Simulation summary

HSE gives interstitial O near the interface of SiO2 on the polar faces of 4H-SiC (0.7 Å into the amorphous SiO2 from interface 1, the Si face, (0001), of 4H-SiC against SiO2, bonded to 1 C + 1 Si at charge +2, bonded to 1 Si at charge -2) (remark: one site in one model; shallow levels aren't counted) a lowest-formation-energy charge state with the Fermi level at the valence band edge of 4H-SiC of 2 e and a defect charge state with the Fermi level at the conduction band edge of 4H-SiC of 0.00 e.